First-principles data

Within HSE06 + spin-orbit coupling, holes in SrBiGaO5 [C2/c] is found to have a thermopower at 900 K for a doping level of 1e+18 cm⁻³ of 801 uV/K, a thermopower at 900 K for a doping level of 1e+19 cm⁻³ of 603 uV/K, a thermopower at 900 K for a doping level of 1e+20 cm⁻³ of 405 uV/K and a thermopower at 900 K for a doping level of 1e+21 cm⁻³ of 211 uV/K.

Y2MnSnO6 [R3] was studied in r2SCAN+U and HSE06, where its static ε_r equals 13.7.

Ag3SF [R3] was studied in r²SCAN, where its average LO phonon energy equals 19 meV.

Within r2SCAN + spin-orbit coupling, positive charge carriers (holes) in K2AgVS4 [Fddd] is found to have a thermopower at 600 K for a doping level of 1e+18 cm⁻³ of 692 uV/K, a thermopower at 600 K for a doping level of 1e+19 cm⁻³ of 494 uV/K, a thermopower at 600 K for a doping level of 1e+20 cm⁻³ of 299 uV/K and a thermopower at 600 K for a doping level of 1e+21 cm⁻³ of 130 uV/K.